Simulation summary

crystal; symmetry; system; functional; remark; result
monoclinic C3 Hf2 Nb2; C2/m; (001) surface; PBEsol; -; vacuum work function 3.6 eV
CuPN2; I-42d; -; derived from HSE06+D3, and from the study of doping limits (r2SCAN, against HSE06's band edges); -; width of the Fermi-level window between the doping limits 2.33 eV
SrZrO3; Cmcm; -; r²SCAN; no self-trapped carrier was found; electron self-trapping energy 0.00 eV
monoclinic ordered Sn0.5Ge0.5Te; Pm; Co_i; the study of a defect (r2SCAN+rVV10, against HSE06's band edges); -; "defect formation energy at mid-gap under the most favorable growth conditions 1.62 eV; interstitial formation energy at mid-gap (elemental reference) 1.16 eV"
orthorhombic ordered Ga0.125Al0.875Ta2O6; Fmmm; -; r²SCAN; -; cell volume per atom 11 Å³/atom
rhombohedral O1 Zr3; R32; -; LDA; -; "D_calc 7.08 g cm⁻³; formation energy ΔE_cp relative to the most competing phases -12 meV per atom; density of states at the Fermi level 0.46 per eV per atom"
PtSn7W8O32; C2; (100) surface; r²SCAN; -; surface energy 0.5 J m-2
MgTiPt2; Fm-3m; (111) surface; r²SCAN; -; surface energy 1.5 J m-2
tetragonal C1 S16 Sc20 Si4; P-4; spin polarization neglected; r²SCAN; -; "D_calc 3.39 g cm⁻³; E_coh per atom 5.50 eV/atom; density of states at the Fermi level 0.328 per eV per atom"
rhombohedral Ca1 Ni8 O16 Zn7; R-3m; -; r2SCAN+U; -; "shear modulus G 87 GPa; modulus of elasticity 226 GPa"
tetragonal As2 Ge1 In4 S1; I-4; -; HSE06; -; "theoretical E_g (direct) 0.46 eV; theoretical electronic band gap E_g with SOC included 0.38 eV"
orthorhombic Co2 Hf5 Te2; Cmcm; -; r²SCAN; -; "elongation ratio of the Wulff shape 1.26; flatness of the minimum-surface-energy crystal shape 1.76; Wulff area fraction of the main facet family 50 %; Wulff-averaged surface energy 0.963 J m-2; formation energy E_f of 5 nm NPs -0.342 eV/atom; sphericity (Wulff construction) 0.80"